First-principles data

crystal & space group & theory & result \\
\hline
CaCo2Ga9 & P6/mmm & r2SCAN & elastic constant (C11) 167 GPa; elastic constant (C12) 79.0 GPa; elastic constant (C13) 43.8 GPa; elastic constant (C33) 142 GPa; elastic constant (C44) 51.4 GPa \\
orthorhombic BaTeS$_3$ & Pnma & r2SCAN+rVV10 & elastic constant (C44) 15.7 GPa; elastic constant (C55) 25.7 GPa; elastic constant (C66) 12.6 GPa \\
orthorhombic Ba$_3$Al$_2$P$_4$ & Pnma & r2SCAN+rVV10 & elastic constant (C11) 81.8 GPa; elastic constant (C12) 25.7 GPa; elastic constant (C13) 32.0 GPa; elastic constant (C22) 82.7 GPa; elastic constant (C23) 27.9 GPa; elastic constant (C33) 91.8 GPa \\
orthorhombic IrZnGe$_2$ & Cmcm & r2SCAN & elastic constant (C11) 178 GPa; elastic constant (C12) 115 GPa; elastic constant (C13) 106 GPa; elastic constant (C22) 276 GPa; elastic constant (C23) 79.0 GPa; elastic constant (C33) 243 GPa \\
Y2ScAuO & P4/mmm & r2SCAN & elastic constant (C11) 189 GPa; elastic constant (C12) 37.8 GPa; elastic constant (C13) 77.4 GPa; elastic constant (C33) 186 GPa; elastic constant (C44) 54.7 GPa; elastic constant (C66) 58.4 GPa \\
Ba2MnInS5 & Cmc21 & r2SCAN+rVV10 & elastic constant (C44) 8.8 GPa; elastic constant (C55) 28.2 GPa; elastic constant (C66) 28.3 GPa \\
monoclinic Mn(SeO$_3$)$_2$ & P2$_1$/c & r2SCAN+U & elastic constant (C44) 62.6 GPa; elastic constant (C55) 40.3 GPa; elastic constant (C66) 24.3 GPa; elastic constant (C15) 6.5 GPa; elastic constant (C25) 3.3 GPa; elastic constant (C35) 2.6 GPa \\
monoclinic CuPtTe$_4$ & P2/m & r2SCAN+rVV10 & elastic constant (C44) 39.0 GPa; elastic constant (C55) 26.1 GPa; elastic constant (C66) 33.7 GPa; elastic constant (C15) -1.2 GPa; elastic constant (C25) 11.6 GPa; elastic constant (C35) -18.4 GPa \\
triclinic C$_{17}$H$_{21}$N & P-1 & r2SCAN+rVV10 & elastic constant (C44) 4.0 GPa; elastic constant (C55) 6.4 GPa; elastic constant (C66) 6.2 GPa; elastic constant (C14) 0.5 GPa; elastic constant (C15) 0.2 GPa; elastic constant (C16) 1.6 GPa \\
hexagonal Ti$_4$GaC$_2$P & P-6m2 & r2SCAN & elastic constant (C11) 308 GPa; elastic constant (C12) 83.2 GPa; elastic constant (C13) 99.9 GPa; elastic constant (C33) 303 GPa; elastic constant (C44) 132 GPa \\
rhombohedral SrZr(BO$_3$)$_2$ & R-3 & r2SCAN & elastic constant (C11) 243 GPa; elastic constant (C12) 78.0 GPa; elastic constant (C13) 76.4 GPa; elastic constant (C33) 113 GPa; elastic constant (C44) 36.7 GPa; elastic constant (C14) 16.8 GPa \\
orthorhombic Ca$_3$Ga$_2$As$_4$ & Pnnm & r2SCAN & elastic constant (C11) 60.9 GPa; elastic constant (C12) 31.6 GPa; elastic constant (C13) 31.0 GPa; elastic constant (C22) 108 GPa; elastic constant (C23) 36.5 GPa; elastic constant (C33) 118 GPa \\